compound, symmetry, theory, result
triclinic AgAs15, "P-1, #2", r2SCAN+rVV10, "electrons per atom (filled shells, Ag 4d) 9.8; band centre from the valence band top (filled shells, Ag 4d) -4.18 eV; electrons per atom (filled shells, As 4s) 1.7; band centre from the valence band top (filled shells, As 4s) -10.79 eV; electrons per atom (filled shells, As 4p) 3.2; band centre from the valence band top (filled shells, As 4p) -3.58 eV"
orthorhombic TaNiGe, "Pnma, #62", DFT (r2SCAN), bulk modulus 218 GPa
SrMoF5, C2/c, r2SCAN+U, elastic constant (C46) -8.7 GPa
tetragonal Hf2InAl, "P4/mmm, #123", DFT (r2SCAN), unscreened plasma energy of free electrons 5.43 eV; least unscreened plasma energy over polarisations 4.69 eV; lowest plasmon 15.84 eV; sunlight absorbed by an opaque piece 45 %; daylight through a 10 nm film 27 %; width of hyperbolic range 0.00 eV